DFT results

Q: What does r2SCAN+rVV10 give for monoclinic BiSn2Cl7 (space group #15)?
A: The mean atomic volume is 27.9 Å³/atom.

Q: What does r²SCAN give for ScCuAg (space group P4/mmm)?
A: The mean atomic volume is 16.7 Å³/atom.

Q: What does r2SCAN+U give for triclinic Ba8Fe8O21 (space group #1)?
A: The mean atomic volume is 14.4 Å³/atom.

Q: What does r²SCAN give for tetragonal La2Ni3PtSb4 (space group #115)?
A: The mean atomic volume is 20.9 Å³/atom.